Computed values

According to PBEsol on HSE06 geometries, an O vacancy with added F (charge +1; 6.3 Å into the amorphous InGaZnO4 from the interface; nearest its centre are F at 0.0 Å, Ga at 2.0 Å and Zn at 2.2 Å) in a stack of non-crystalline Al2O3 layer over a non-crystalline InGaZnO4 underlayer (remark: atoms' shifts narrowly missed their lab check; one small model of the interface) has an initial-state O 1s binding-energy shift caused by the defect (mean over 2 atoms 2.8 Å from the defect's centre) of 0.35 eV, an initial-state O 1s binding-energy shift caused by the defect (one atom 2.9 Å from the defect's centre) of 0.26 eV, an initial-state O 1s binding-energy shift caused by the defect (one atom 3.0 Å from the defect's centre) of 0.31 eV, an initial-state O 1s binding-energy shift caused by the defect (one atom 3.1 Å from the defect's centre, the 3rd highest in value of 3 sorts there) of 0.16 eV, an initial-state O 1s binding-energy shift caused by the defect (one atom 3.1 Å from the defect's centre, the 2nd highest in value of 3 sorts there) of 0.33 eV and an initial-state O 1s binding-energy shift caused by the defect (one atom 3.1 Å from the defect's centre, the highest in value of 3 sorts there) of 0.46 eV.

At the PBEsol on HSE06 geometries level, an O vacancy (charge +2; 2.5 Å into the monoclinic HfO2 from the interface; nearest its centre are O at 1.8 Å, O at 2.2 Å and Hf at 2.3 Å) in a stack of (001)-oriented monoclinic HfO2 on amorphous SiO2 (remark: atoms' shifts narrowly missed their lab check; one small model of the interface) shows an initial-state O 1s binding-energy shift caused by the defect (mean over 2 atoms 3.7 Å from the defect's centre) of 0.51 eV, an initial-state O 1s binding-energy shift caused by the defect (one atom 3.8 Å from the defect's centre) of 0.56 eV and an initial-state Hf 4f binding-energy shift caused by the defect (one atom 3.8 Å from the defect's centre) of 0.44 eV.